Compound & Case & Theory & Remark & d(C–In) at the TS (bond formed) [Å] & d(In–In) at the TS (bond formed) [Å] & TS bond length of the In–C bond that is cleaved [Å] & ν$_{i}$(TS), lower bound [1/cm] \\
\hline
otherwise uncovered (110) surface of InP & reaction In(CH3)2* → InCH3* + CH3* (decomposition of an adsorbed fragment; the group's CH3 moves to a surface In atom that is bonded to its site, and its In atom bonds to a surface In atom that is bonded to its site) at two bonded surface atoms (In-CH3 and P-In(CH3)2), 1.47 nm² surface cell & r²SCAN+rVV10 & the surface rearranged as it relaxed & 2.43 & 2.85 & 2.46 & 99 \\